First-principles data

Calculations on a surface Zr atom (bonded to 6 O, and to O of the adsorbate; 1.1 Å below the adsorbate-free surface's top heavy atom) beside the adsorbed product of the step O-Hf(NEtMe)3* + H2O → O-Hf(NEtMe)2(OH)* + HNEtMe (earlier: Hf(NEtMe)4 binds at O-H and loses NEtMe as HNEtMe) on hydroxylated monoclinic ZrO₂ (001) facet with 7.5 μ-OH groups per nm² (coverage 0.93 per nm²) with r2SCAN ΔSCF on r2SCAN+rVV10 geometries (remark: its lab check passed, but had no case like this; the product may have lower forms; less sure for a transition metal in a compound) yield a XPS chemical shift of Zr 3d5/2 from the substrate component of -0.09 eV, an initial-state contribution to the Zr 3d5/2 core-level shift relative to the substrate peak of -0.23 eV and a Zr 3d5/2 XPS shift due to final-state effects, measured from the substrate's own peak of 0.14 eV.